{"compound": "4H-SiC", "system": "N replacing C next to N replacing C (NC–NC), 4H, q = 0, sites: C (4 Si at 1.89 Å) and C (4 Si at 1.88–1.90 Å)", "method": "r²SCAN", "remark": "such values missed their lab check; the frozen core may make Si's shifts 10 to 20% too large", "initial-state Si 2p core-level shift ΔEB with respect to the perfect crystal for the atom at 1.7 Å from the defect centre [eV]": -0.02, "Si 2p ΔBE (initial state, defective minus perfect crystal, 2-atom average at 2.3 Å from the defect center) [eV]": 0.39, "Si 2p ΔBE (initial state, defective minus perfect crystal, 2-atom average at 2.4 Å from the defect center) [eV]": 0.53, "initial-state Si 2p core-level shift ΔEB with respect to the perfect crystal for the atom at 3.2 Å from the defect centre [eV]": 0.36, "initial-state Si 2p core-level shift ΔEB with respect to the perfect crystal for the atom at 3.4 Å from the defect centre [eV]": 0.30}